Computed values

| Crystal | System | Theory | Remark | Result |
|---|---|---|---|---|
| N on O's site near the interface of amorphous Al2O3 on amorphous InGa3Zn2O8 | 0.2 Å into the amorphous InGa3Zn2O8 from interface 1, at a site bonded to 1 Al + 1 Ga + 1 Zn | HISS | one site in one model; the glass itself may hold the carrier; a nearby site is lower; a lower state of another sort isn't counted; includes a wider rearrangement of the stack; not converged with the cell's size; an unsure charge correction; its depth differs with its charge; the same calculation in HSE06 missed its lab check | Fermi level above the amorphous InGa₃Zn₂O₈ VBM at which charge states +5 and +4 have equal formation energy 0.82 eV |
| Hf-site In near the a-HfO₂/a-InGa₃Zn₂O₈ interface | layer: amorphous HfO₂, distance from interface 2: 2.2 Å, bonded atoms: 6 O | HSE06 | one site in one model; a metastable level; the glass itself may hold the carrier; this method missed its lab check | Fermi level above the amorphous InGa₃Zn₂O₈ VBM at which charge states 0 and -1 have equal formation energy 0.95 eV; trap level (0/-1) below EC of a-InGa₃Zn₂O₈ 1.91 eV; Fermi level above the amorphous HfO₂ VBM at which charge states 0 and -1 have equal formation energy 0.87 eV; trap level (0/-1) below EC of a-HfO₂ 4.69 eV |